* BaCo2B2 [I4/mmm, No. 139]: DFT (LDA) (remark: doubtful: it includes the strain energy of another functional's geometry) ΔHf -0.32 eV per atom
* BaSrAg2Te2F2 [P4mm, No. 99], Ca(Sr) center, 1 in 4: DFT-PBEsol calculated maximum gap around the Fermi energy 1.379 eV, calculated gap between the highest occupied and lowest unoccupied levels 1.379 eV
* Ti2Pd, film with its surfaces parallel to the (101) planes, about 12 Å thick, with Mg for the outermost Ti: HISS electronic DOS in a window of about ±0.2 eV centered on the Fermi energy 0.584 states/eV per atom
* SrPdRhGe2 [P4/nmm, No. 129]: DFT-r2SCAN electronic DOS in a window of about ±0.4 eV centered on the Fermi energy 0.414 states/eV per atom
* Y2PtGa8 [P4/mmm, No. 123], neutral Va(Ga) center (site 3 of 3), 33-atom cell: DFT (LDA) electronic DOS in a window of about ±0.4 eV centered on the Fermi energy 0.345 states/eV per atom
* BaSr3Zr4O12 [Pm, No. 6], neutral Va(O) center (site 1 of 8), 40-atom cell: HISS calculated maximum gap around the Fermi energy 4.290 eV, calculated gap between the highest occupied and lowest unoccupied levels 1.673 eV
* TiNbCo4Al2 [P-4m2, No. 115], Zr(Ti) center, 1 in 4: vdW-DF electronic DOS in a window of about ±0.4 eV centered on the Fermi energy 0.860 states/eV per atom
* double perovskite Sc2MnNiO6, (0 1 0) face, 10.7 Å film: PBEsol+U (remark: not the ground state) calculated band gap 1.25 eV